Formula, Symmetry, Method, Result
MgPt2, Pnma, DFT (r2SCAN), Pt 5d orbital occupancy per atom 9.2; mean energy of the filled platinum 5d states measured from the Fermi level -3.22 eV
MoO3, Pna21, DFT (r2SCAN), "me* (DOS) 1.3 m0; effective conduction band density of states (300 K) 3.9e+19 per cm³; energy separation between the two lowest conduction bands 0.00 eV; hole effective mass mh* 3.3 m0; m*_DOS,h 6.8 m0; effective density of states for holes at T = 300 K 4.4e+20 per cm³"